First-principles data

r2SCAN+rVV10 run on otherwise hydrogen-covered germanium (001)-(2×1) surface, reaction CH3* + H* → CH4(g) (recombinative desorption) at neighbouring atoms of two dimers in one row (Ge-CH3 and Sn-H), lateral cell area of 2.56 nm² (remark: this method missed its lab check on barriers) finished: E_act = 2.23 eV, activation energy of the reverse reaction starting from the adsorbed products = 1.52 eV
HSE06 on r2SCAN+rVV10 geometries run on unsupported (001) nanosheet comprising 6 cationic layers of orthorhombic Pca21-HfO2, polar axis ∥ c, 1 (O → 2 F)/26 Å² on each face, +/− faces defined by as-cut P (remark: not checked against measurements; the film left that phase as it relaxed, and what it became depends on the search) finished: area-normalized excess energy ΔE/2A (average of both faces, relative to the crystal and free HF and H2O at 0 K) = -0.226 J m-2, formation energy relative to bulk monoclinic P21/c and gas-phase HF and H2O at 0 K = 10.8 meV per cation, vacuum level on the side the polarization points toward minus that on the opposite side = 0.00 eV
PBEsol ΔSCF on r2SCAN+rVV10 geometries run on α-cristobalite SiO2(101) with 4.9 single silanols per nm², C atom (in C9H24HfN3O3; bonded to 3 H and N; one of 3 alike) of the adsorbed product of the step O-Hf(NEtMe)3* + O3 → O-Hf(NEtMe)2(NMeCHMe-OOOH)* (earlier: Hf(NEtMe)4 binds at O-H and loses NEtMe as HNEtMe), coverage 0.61 per nm² (remark: not checked against measurements; the product may have lower forms) finished: C 1s core-level shift (CLS) vs. C bonded to 3 H and N in gas-phase TEMAH, averaged over 4 such atoms = 0.00 eV
harmonic transition-state theory on RPBE//rev-vdW-DF2 run on reaction Ni(CH2CHCH2)(Cp)* → Ni(Cp)* + CH2CHCH2* on Ni/Si-terminated NiSi(111) precovered with 1.7 CH2CHCH2 per nm², lateral cell area: 1.16 nm² (remark: only an estimate, as no saddle converged; may be too fast, as any rise to the separated fragments isn't counted) finished: log10 of the forward rate coefficient in s⁻¹ at 200 °C = 9.4, log10 of the forward rate coefficient in s⁻¹ at 300 °C = 10.1, log10 of the forward rate coefficient in s⁻¹ at 400 °C = 10.6, log10(s_r) at 300 °C, with s_r the reactive sticking coefficient without blocking by the layer = -5.8
HSE06 run on GaAlSb2 (P-4m2, no. 115), point defect Mo_Al, chemically ordered alloy (remark: spin-orbit coupling matters here, and is left out; less sure for a partly filled d or f shell) finished: (+1/0) CTL above the VBM = 0.49 eV, (+1/0) CTL below the CBM = 0.60 eV, (0/-1) CTL above the VBM = 0.90 eV, (0/-1) CTL below the CBM = 0.19 eV
CCSD(T)//ωB97X-D3(BJ) run on gas-phase dissociative ionization e⁻ + SnCl2(OiPr) → SnCl2⁺ + OiPr + 2 e⁻ (remark: not checked against measurements) finished: E_th (thermochemical, 0 K) = 11.49 eV
r²SCAN run on beta-Si3N4 (P63/m, no. 176), C_Si-Ti_Si, overall spin moment 1 μB when the defect charge is -1, 0 μB when it is -2, metastable arrangement when it is -2 (remark: it has rearranged away from the named sites; a lower electronic state was found; such values missed their lab check) finished: reorganization energy in charge state -1, from the optimized geometry of charge state -2 = 1.50 eV, reorganization energy in charge state -2, from the optimized geometry of charge state -1 = 1.46 eV
HSE06 on r2SCAN geometries run on amorphous mixed oxide of indium, gallium and zinc in the atomic proportions 2:1:3, Zn atom (neighbours O at 1.98, 2.00, 2.08 and 2.14 Å; H at 1.87 Å; nearest metal In at 2.92 Å; 1.86 Å from the defect) at interstitial H (charge -1; as H on metal; nearest metals Zn at 1.9 Å, In at 1.9 Å, Zn at 2.1 Å, Zn at 2.2 Å and In at 3.4 Å) (remark: such values missed their lab check; a learned potential made the glass; usually not the lowest form at this charge; includes a lasting rearrangement of the glass) finished: ⁶⁷Zn NMR quadrupolar coupling parameter C_Q = -16.3 MHz, asymmetry parameter η of the electric field gradient tensor = 0.53
r²SCAN run on unsaturated Ga bond with As_2O back-bonds near the interface of Al2O3 on cation-terminated In0.5Ga0.5As(001), 0.5 Å into the In0.5Ga0.5As from interface 1, the upper cation-terminated (001) face of In0.5Ga0.5As against Al2O3, total charge 0, reaction: Ga• + H2 → Ga-H + H (remark: one path at one site in one model; not checked against measurements) finished: E(separated products) − E(separated reactants) = 1.56 eV
HISS run on interstitial H in amorphous In-Sn-Zn oxide (In:Sn:Zn = 4:1:1), 150-atom sample no. 4, Fermi level at the conduction band minimum, against ½H2 (remark: a learned potential made the glass; the activation energy is too high, to judge by measurements on In-Ga-Zn oxides) finished: ΔE_f(min) + ΔE_m(long-range) for charge state +1 = 0.12 eV
PBEsol on rescaled r2SCAN geometries run on CoSi2 (Fm-3m, no. 225), brittle cleavage on a (111) plane containing an interstitial carbon layer, fluorite prototype, 2.05 C/nm² or 1 per 4 primitive cells in the plane, uncharged cell, cleavage between planes with d = 1.53 Å, Si outermost on both fracture surfaces (remark: not checked against measurements) finished: change in relaxed work of separation per C atom (bulk-to-surface segregation energy, negative if embrittling) = -0.95 eV, relaxed (W_sep − W_sep,pure)/W_sep,pure = -9.1 %, ideal work of separation to form two relaxed surfaces = 3.11 J m-2
r²SCAN run on NbAs (I41md), free-standing 1.73 nm thick (100) film, 10 atomic layers (remark: not checked against measurements; magnetic here, unlike the bulk, perhaps spuriously) finished: excess energy with respect to bulk at 0 K = 0.302 eV atom⁻¹, effective surface energy γ_eff at 0 K (excess energy per nominal area) = 2.36 J m-2
G0W0@ωB97X-D3(BJ)//ωB97X-D3(BJ) run on gaseous PH2(NEtMe), name: (ethylmethylamino)phosphine finished: E_B of occupied level 1 (numbered from the HOMO, degenerate levels grouped) = 8.8 eV, E_B of occupied level 2 (numbered from the HOMO, degenerate levels grouped) = 9.7 eV, E_B of occupied level 3 (numbered from the HOMO, degenerate levels grouped) = 12.5 eV, E_B of occupied level 4 (numbered from the HOMO, degenerate levels grouped) = 12.8 eV, E_B of occupied level 5 (numbered from the HOMO, degenerate levels grouped) = 13.2 eV, E_B of occupied level 6 (numbered from the HOMO, degenerate levels grouped) = 13.5 eV
r²SCAN run on V_O near the SiO2/GaN interface on the polar faces of GaN, 6.1 Å into the amorphous SiO2 from interface 1, the Ga face, (0001), of GaN against SiO2, total charge 0, reaction: Si-Si + HF → Si-F + H-Si (remark: one path at one site in one model; may include a change elsewhere in the stack; only H's modes are counted; not checked against measurements) finished: ΔZPE of the forward barrier for H = -0.157 eV, ZPE correction to E_a,fwd with D in place of H = -0.111 eV, ΔZPE of the reverse barrier with hydrogen = -0.109 eV, ZPVE correction to the reverse reaction barrier with D = -0.077 eV, ZPE correction to the reaction energy (H) = -0.048 eV, ZPE correction to the reaction energy (D) = -0.034 eV
r²SCAN run on low-density non-crystalline InGaZnO4 (mass density 4.75 g/cm³), In atom (neighbours O at 2.11, 2.21, 2.23, 2.24 and 2.26 Å; nearest metal Zn at 2.96 Å; 1.99 Å from the defect) at an O vacancy holding one H (charge 0; as H on metal; the missing O was bonded to 3 In; nearest metals In at 1.8 Å, In at 2.0 Å, In at 2.2 Å, Zn at 3.1 Å and Zn at 3.3 Å) (remark: not checked against measurements; a learned potential made the glass; it may ionize in a larger cell; this method's Ga and In couplings were 30 to 70% too small in two measured radicals; the isotropic part lacks core polarization; this form is never the stable one in HSE06) finished: isotropic ¹¹⁵In HFCC = 1575 MHz, ¹¹⁵In HFCC (smallest-magnitude principal component) = 1526 MHz, ¹¹⁵In A-tensor principal value (middle by absolute value) = 1531 MHz, ¹¹⁵In hyperfine interaction along the principal axis of strongest coupling = 1666 MHz
HSE06 on r2SCAN+rVV10 geometries run on polar orthorhombic HfO2 (space group 29) with cation-site Gd at 6.25% and compensating O vacancies on 1.56% of the O sublattice, (111) epitaxial film, +2% biaxial strain, alloy modeled by one Hf30Gd2O63 SQS, polarization reversal of 32 formula units along the lowest path found without constraints (remark: 4f levels left out) finished: calculated bandgap (at the transition state) = 4.93 eV